## gamma-TiCu (P4/nmm), relaxed using the r2SCAN functional
PBEsol + Boltzmann transport with a constant mean free path results
remark: not checked against measurements
transverse orbital magnetoresistance Δρ/ρ (averaged over three axes, with field times mean free path at 100 T nm): 0.51 %
transverse orbital magnetoresistance Δρ/ρ (averaged over three axes, with field times mean free path at 1000 T nm): 19 %
longitudinal orbital magnetoresistance Δρ/ρ (averaged over three axes, with field times mean free path at 100 T nm): 0.25 %
longitudinal orbital magnetoresistance Δρ/ρ (averaged over three axes, with field times mean free path at 1000 T nm): 9.0 %

## Li2CdPb (Fm-3m), relaxed using the r2SCAN functional
LAK + Boltzmann transport with a constant mean free path results
remark: not checked against measurements
transverse orbital magnetoresistance Δρ/ρ (averaged over three axes, with field times mean free path at 100 T nm): 1.4 %
transverse orbital magnetoresistance Δρ/ρ (averaged over three axes, with field times mean free path at 1000 T nm): 40 %
longitudinal orbital magnetoresistance Δρ/ρ (averaged over three axes, with field times mean free path at 100 T nm): 1.0 %
longitudinal orbital magnetoresistance Δρ/ρ (averaged over three axes, with field times mean free path at 1000 T nm): 19 %

## YHg3 (P63/mmc), relaxed using the r2SCAN functional
PBEsol + Boltzmann transport with a constant mean free path results
remark: not checked against measurements
transverse orbital magnetoresistance Δρ/ρ (averaged over three axes, with field times mean free path at 100 T nm): 2.3 %
transverse orbital magnetoresistance Δρ/ρ (averaged over three axes, with field times mean free path at 1000 T nm): 62 %
longitudinal orbital magnetoresistance Δρ/ρ (averaged over three axes, with field times mean free path at 100 T nm): 1.0 %
longitudinal orbital magnetoresistance Δρ/ρ (averaged over three axes, with field times mean free path at 1000 T nm): 20 %

## BaNi2P4 (Immm), r2SCAN structure, axes a < b < c
r2SCAN with spin–orbit coupling + Boltzmann transport with a constant mean free path results
remark: not checked against measurements
transverse orbital magnetoresistance Δρ/ρ (averaged over three axes, with field times mean free path at 100 T nm): 1.3 %
transverse orbital magnetoresistance Δρ/ρ (averaged over three axes, with field times mean free path at 1000 T nm): 47 %
longitudinal orbital magnetoresistance Δρ/ρ (averaged over three axes, with field times mean free path at 100 T nm): 0.27 %
longitudinal orbital magnetoresistance Δρ/ρ (averaged over three axes, with field times mean free path at 1000 T nm): 7.3 %

## LaRh3 (P63/mmc), relaxed using the r2SCAN functional
LAK + Boltzmann transport with a constant mean free path results
remark: not checked against measurements
transverse orbital magnetoresistance Δρ/ρ (averaged over three axes, with field times mean free path at 100 T nm): 4.8 %
transverse orbital magnetoresistance Δρ/ρ (averaged over three axes, with field times mean free path at 1000 T nm): 79 %
longitudinal orbital magnetoresistance Δρ/ρ (averaged over three axes, with field times mean free path at 100 T nm): 2.0 %
longitudinal orbital magnetoresistance Δρ/ρ (averaged over three axes, with field times mean free path at 1000 T nm): 20 %

## YCu2Sn2 (P4/nmm), relaxed using the r2SCAN functional
HSE06 + Boltzmann transport with a constant mean free path results
remark: not checked against measurements
transverse orbital magnetoresistance Δρ/ρ (averaged over three axes, with field times mean free path at 100 T nm): 4.3 %
transverse orbital magnetoresistance Δρ/ρ (averaged over three axes, with field times mean free path at 1000 T nm): 69 %
longitudinal orbital magnetoresistance Δρ/ρ (averaged over three axes, with field times mean free path at 100 T nm): 2.7 %
longitudinal orbital magnetoresistance Δρ/ρ (averaged over three axes, with field times mean free path at 1000 T nm): 34 %

## LaB2C2 (P4/mbm), relaxed using the r2SCAN functional
HSE06 + Boltzmann transport with a constant mean free path results
remark: not checked against measurements
transverse orbital magnetoresistance Δρ/ρ (averaged over three axes, with field times mean free path at 100 T nm): 0.49 %
transverse orbital magnetoresistance Δρ/ρ (averaged over three axes, with field times mean free path at 1000 T nm): 16 %
longitudinal orbital magnetoresistance Δρ/ρ (averaged over three axes, with field times mean free path at 100 T nm): 0.085 %
longitudinal orbital magnetoresistance Δρ/ρ (averaged over three axes, with field times mean free path at 1000 T nm): 3.2 %

## Pt5SiSb (P4/mmm), relaxed using the r2SCAN functional
r2SCAN with spin–orbit coupling + Boltzmann transport with a constant mean free path results
remark: not checked against measurements
transverse orbital magnetoresistance Δρ/ρ (averaged over three axes, with field times mean free path at 100 T nm): 1.0 %
transverse orbital magnetoresistance Δρ/ρ (averaged over three axes, with field times mean free path at 1000 T nm): 32 %
longitudinal orbital magnetoresistance Δρ/ρ (averaged over three axes, with field times mean free path at 100 T nm): 0.44 %
longitudinal orbital magnetoresistance Δρ/ρ (averaged over three axes, with field times mean free path at 1000 T nm): 13 %

## YCoC2 (Amm2), r2SCAN-optimized geometry with lattice parameters a < b < c
PBEsol + Boltzmann transport with a constant mean free path results
remark: not checked against measurements
transverse orbital magnetoresistance Δρ/ρ (averaged over three axes, with field times mean free path at 100 T nm): 1.2 %
transverse orbital magnetoresistance Δρ/ρ (averaged over three axes, with field times mean free path at 1000 T nm): 35 %
longitudinal orbital magnetoresistance Δρ/ρ (averaged over three axes, with field times mean free path at 100 T nm): 0.49 %
longitudinal orbital magnetoresistance Δρ/ρ (averaged over three axes, with field times mean free path at 1000 T nm): 12 %

## Ni3In2S2 (R-3m), relaxed using the r2SCAN functional
LAK + Boltzmann transport with a constant mean free path results
remark: not checked against measurements
transverse orbital magnetoresistance Δρ/ρ (averaged over three axes, with field times mean free path at 100 T nm): 2.4 %
transverse orbital magnetoresistance Δρ/ρ (averaged over three axes, with field times mean free path at 1000 T nm): 53 %
longitudinal orbital magnetoresistance Δρ/ρ (averaged over three axes, with field times mean free path at 100 T nm): 2.1 %
longitudinal orbital magnetoresistance Δρ/ρ (averaged over three axes, with field times mean free path at 1000 T nm): 36 %

## Pt5P2 (C2/c), r2SCAN-relaxed structure, b < c < a
r2SCAN + Boltzmann transport with a constant mean free path results
remark: not checked against measurements
transverse orbital magnetoresistance Δρ/ρ (averaged over three axes, with field times mean free path at 100 T nm): 4.4 %
transverse orbital magnetoresistance Δρ/ρ (averaged over three axes, with field times mean free path at 1000 T nm): 93 %
longitudinal orbital magnetoresistance Δρ/ρ (averaged over three axes, with field times mean free path at 100 T nm): 1.8 %
longitudinal orbital magnetoresistance Δρ/ρ (averaged over three axes, with field times mean free path at 1000 T nm): 33 %

## RhGe4 (P3121), r2SCAN structure
LAK + Boltzmann transport with a constant mean free path results
remark: not checked against measurements
transverse orbital magnetoresistance Δρ/ρ (averaged over three axes, with field times mean free path at 100 T nm): 2.1 %
transverse orbital magnetoresistance Δρ/ρ (averaged over three axes, with field times mean free path at 1000 T nm): 82 %
longitudinal orbital magnetoresistance Δρ/ρ (averaged over three axes, with field times mean free path at 100 T nm): 1.4 %
longitudinal orbital magnetoresistance Δρ/ρ (averaged over three axes, with field times mean free path at 1000 T nm): 45 %

## chalcopyrite TlCuSe2, relaxed using the r2SCAN functional
LAK + Boltzmann transport with a constant mean free path results
remark: not checked against measurements; its Fermi surface is small, so slight doping could change this greatly; it has a gap, or nearly one, in some functional, so may be no metal
transverse orbital magnetoresistance Δρ/ρ (averaged over three axes, with field times mean free path at 100 T nm): 6.7 %
transverse orbital magnetoresistance Δρ/ρ (averaged over three axes, with field times mean free path at 1000 T nm): 290 %
longitudinal orbital magnetoresistance Δρ/ρ (averaged over three axes, with field times mean free path at 100 T nm): 1.1 %
longitudinal orbital magnetoresistance Δρ/ρ (averaged over three axes, with field times mean free path at 1000 T nm): 9.4 %

## B2 CaTl, relaxed using the r2SCAN functional
PBEsol + Boltzmann transport with a constant mean free path results
remark: not checked against measurements
transverse orbital magnetoresistance Δρ/ρ (averaged over three axes, with field times mean free path at 100 T nm): 1.5 %
transverse orbital magnetoresistance Δρ/ρ (averaged over three axes, with field times mean free path at 1000 T nm): 29 %
longitudinal orbital magnetoresistance Δρ/ρ (averaged over three axes, with field times mean free path at 100 T nm): 0.41 %
longitudinal orbital magnetoresistance Δρ/ρ (averaged over three axes, with field times mean free path at 1000 T nm): 4.8 %

## Ba3Ga2Al3 (P63/mmc), relaxed using the r2SCAN functional
HSE06 + Boltzmann transport with a constant mean free path results
remark: not checked against measurements
transverse orbital magnetoresistance Δρ/ρ (averaged over three axes, with field times mean free path at 100 T nm): 2.2 %
transverse orbital magnetoresistance Δρ/ρ (averaged over three axes, with field times mean free path at 1000 T nm): 47 %
longitudinal orbital magnetoresistance Δρ/ρ (averaged over three axes, with field times mean free path at 100 T nm): 1.1 %
longitudinal orbital magnetoresistance Δρ/ρ (averaged over three axes, with field times mean free path at 1000 T nm): 15 %

## Ba5Ga5Sn (P-6m2), relaxed using the r2SCAN functional
HSE06 + Boltzmann transport with a constant mean free path results
remark: not checked against measurements
transverse orbital magnetoresistance Δρ/ρ (averaged over three axes, with field times mean free path at 100 T nm): 1.6 %
transverse orbital magnetoresistance Δρ/ρ (averaged over three axes, with field times mean free path at 1000 T nm): 43 %
longitudinal orbital magnetoresistance Δρ/ρ (averaged over three axes, with field times mean free path at 100 T nm): 0.59 %
longitudinal orbital magnetoresistance Δρ/ρ (averaged over three axes, with field times mean free path at 1000 T nm): 9.8 %

## orthorhombic ScRuSi, at the r2SCAN equilibrium geometry, lattice constants ordered b < a < c
r2SCAN with spin–orbit coupling + Boltzmann transport with a constant mean free path results
remark: not checked against measurements
transverse orbital magnetoresistance Δρ/ρ (averaged over three axes, with field times mean free path at 100 T nm): 1.7 %
transverse orbital magnetoresistance Δρ/ρ (averaged over three axes, with field times mean free path at 1000 T nm): 48 %
longitudinal orbital magnetoresistance Δρ/ρ (averaged over three axes, with field times mean free path at 100 T nm): 0.64 %
longitudinal orbital magnetoresistance Δρ/ρ (averaged over three axes, with field times mean free path at 1000 T nm): 16 %

## ZrCuGeAs (P4/nmm), relaxed using the r2SCAN functional
r2SCAN + Boltzmann transport with a constant mean free path results
remark: not checked against measurements
transverse orbital magnetoresistance Δρ/ρ (averaged over three axes, with field times mean free path at 100 T nm): 4.1 %
transverse orbital magnetoresistance Δρ/ρ (averaged over three axes, with field times mean free path at 1000 T nm): 130 %
longitudinal orbital magnetoresistance Δρ/ρ (averaged over three axes, with field times mean free path at 100 T nm): 2.4 %
longitudinal orbital magnetoresistance Δρ/ρ (averaged over three axes, with field times mean free path at 1000 T nm): 68 %

## Y3Ag3Ga8 (Immm), r2SCAN-optimized geometry with lattice parameters a < b < c
HSE06 + Boltzmann transport with a constant mean free path results
remark: not checked against measurements
transverse orbital magnetoresistance Δρ/ρ (averaged over three axes, with field times mean free path at 100 T nm): 4.0 %
transverse orbital magnetoresistance Δρ/ρ (averaged over three axes, with field times mean free path at 1000 T nm): 84 %
longitudinal orbital magnetoresistance Δρ/ρ (averaged over three axes, with field times mean free path at 100 T nm): 1.8 %
longitudinal orbital magnetoresistance Δρ/ρ (averaged over three axes, with field times mean free path at 1000 T nm): 27 %

## Hf2CuSb3 (P-4m2), relaxed using the r2SCAN functional
HSE06 + Boltzmann transport with a constant mean free path results
remark: not checked against measurements
transverse orbital magnetoresistance Δρ/ρ (averaged over three axes, with field times mean free path at 100 T nm): 1.5 %
transverse orbital magnetoresistance Δρ/ρ (averaged over three axes, with field times mean free path at 1000 T nm): 58 %
longitudinal orbital magnetoresistance Δρ/ρ (averaged over three axes, with field times mean free path at 100 T nm): 0.40 %
longitudinal orbital magnetoresistance Δρ/ρ (averaged over three axes, with field times mean free path at 1000 T nm): 5.7 %

## fcc lanthanum metal, relaxed using the r2SCAN functional
r2SCAN with spin–orbit coupling + Boltzmann transport with a constant mean free path results
remark: not checked against measurements; the structure isn't fully relaxed; the lattice has imaginary phonons at 295 K in one or more functionals
transverse orbital magnetoresistance Δρ/ρ (averaged over three axes, with field times mean free path at 100 T nm): 1.1 %
transverse orbital magnetoresistance Δρ/ρ (averaged over three axes, with field times mean free path at 1000 T nm): 33 %
longitudinal orbital magnetoresistance Δρ/ρ (averaged over three axes, with field times mean free path at 100 T nm): 0.73 %
longitudinal orbital magnetoresistance Δρ/ρ (averaged over three axes, with field times mean free path at 1000 T nm): 19 %

## high-pressure monoclinic niobium trisulphide, at the r2SCAN equilibrium geometry, lattice constants ordered b < a < c
r2SCAN with spin–orbit coupling + Boltzmann transport with a constant mean free path results
remark: not checked against measurements; without dispersion, so weakly bound layers or chains may lie too far apart
transverse orbital magnetoresistance Δρ/ρ (averaged over three axes, with field times mean free path at 100 T nm): 2.3 %
transverse orbital magnetoresistance Δρ/ρ (averaged over three axes, with field times mean free path at 1000 T nm): 150 %
longitudinal orbital magnetoresistance Δρ/ρ (averaged over three axes, with field times mean free path at 100 T nm): 1.2 %
longitudinal orbital magnetoresistance Δρ/ρ (averaged over three axes, with field times mean free path at 1000 T nm): 36 %

## Sc2Ni2In (P4/mbm), r2SCAN structure
PBEsol + Boltzmann transport with a constant mean free path results
remark: not checked against measurements
transverse orbital magnetoresistance Δρ/ρ (averaged over three axes, with field times mean free path at 100 T nm): 2.8 %
transverse orbital magnetoresistance Δρ/ρ (averaged over three axes, with field times mean free path at 1000 T nm): 53 %
longitudinal orbital magnetoresistance Δρ/ρ (averaged over three axes, with field times mean free path at 100 T nm): 0.77 %
longitudinal orbital magnetoresistance Δρ/ρ (averaged over three axes, with field times mean free path at 1000 T nm): 9.6 %

## H-phase Ti2AlC, relaxed using the r2SCAN functional
HSE06 + Boltzmann transport with a constant mean free path results
remark: not checked against measurements
transverse orbital magnetoresistance Δρ/ρ (averaged over three axes, with field times mean free path at 100 T nm): 1.0 %
transverse orbital magnetoresistance Δρ/ρ (averaged over three axes, with field times mean free path at 1000 T nm): 32 %
longitudinal orbital magnetoresistance Δρ/ρ (averaged over three axes, with field times mean free path at 100 T nm): 0.34 %
longitudinal orbital magnetoresistance Δρ/ρ (averaged over three axes, with field times mean free path at 1000 T nm): 5.7 %